r2SCAN predicts that RhRu3La2Si4 [P-4m2, No. 115] has an imaginary dielectric function ε2 (interband only) at 0.5 eV of 34, an imaginary dielectric function ε2 (interband only) at 0.75 eV of 29, an imaginary dielectric function ε2 (interband only) at 1 eV of 21, an imaginary dielectric function ε2 (interband only) at 1.25 eV of 15, an imaginary dielectric function ε2 (interband only) at 1.5 eV of 14 and an imaginary dielectric function ε2 (interband only) at 2 eV of 16.